Simulation summary

Compound; Space group; System; Method; Remark; Result; experiment
SiC; #156; -; HSE06; -; calculated energy gap 1.5 eV; SiC (phase not stated): band gap 3.26 eV
ordered InP0.25As0.75; #25; +3.6% (001) biaxial strain; LDA; -; volume per atom 27 Å³/atom; -
VHfTaTe6; #156; -; LDA; doubtful: it includes the strain energy of another functional's geometry; heat of formation -0.5 eV atom⁻¹; -
ordered Ga0.2Al0.8As; #160; +2.4% (0001) biaxial strain; PBE; -; "unit-cell parameter a 4.155 angstrom; cell length c 49.09 angstrom; theoretical density 3.748 g/cm3; mean distance to the closest neighbouring atom 2.487 angstrom; minimum first-shell coordination distance d_min of As 2.481 angstrom; longest As bond length in the first coordination shell 2.530 angstrom"; -
ordered Mo0.25W0.75S2; #44; [001] axis strained uniaxially by +1.2%; PBE+D3(BJ); -; "unit-cell parameter a 3.145 angstrom; b 24.19 angstrom; cell length c 5.526 angstrom; theoretical density 7.141 g/cm3; mean distance to the closest neighbouring atom 2.405 angstrom; minimum first-shell coordination distance d_min of Mo 2.401 angstrom"; -
Ca3PbF8; Pm-3m; -; PBE; -; "directional harmonic mean hole mass ⟨1/m_h*⟩⁻¹ 2.321 m0; arithmetic mean of the Voigt and Reuss shear moduli 31.96 GPa; Young's modulus E in the Hill approximation 83.94 GPa; elastic modulus C11 136.5 GPa; elastic modulus C12 44.24 GPa"; -
RuCoPd2Si8; #10; -; PBEsol; -; density of electronic states g(E) within roughly 0.4 eV on either side of the Fermi level 0.293 states/eV per atom; -
TaW6; #139; -; EAM (force field); -; lowest Γ-point phonon frequency excluding acoustic modes (imaginary reported as negative) 79.85 cm⁻¹; -
Mo2S3Se; -; sheet, +1% biaxial strain in its plane; PBEsol; -; m_e* 0.46 m0; -
La2Ag3Cu3Al4; Amm2; -; r2SCAN+D3(BJ); -; density of electronic states g(E) within roughly 0.4 eV on either side of the Fermi level 0.424 states/eV per atom; -
L12 Ni3Ge; #221; -; LDA; -; mean Fermi speed 1.691 10⁵ m/s; -
Ru3C; Cmcm; at 6 GPa; PET-MAD-S 1.6 (machine-learned potential); -; volume per atom 11 Å³/atom; -
BaAl2ZrO6; #155; -; PBEsol; -; volume per atom 11 Å³/atom; -
Ca4VCr2O10; Cm; -; PBE+U; -; "unit-cell parameter a 5.394 angstrom; b 27.35 angstrom; cell length c 3.827 angstrom; β angle of the conventional unit cell 134.7 °"; -
MgZn2In2O6; R3m; +2.4% biaxial strain in the (0001) plane; PBE; -; m_e* 0.17 m0; -
SrPtGe3; I4mm; -; r²SCAN; -; calculated energy gap 0.0 eV; band gap 0 eV (BaNiSn3 type, a metal, no gap)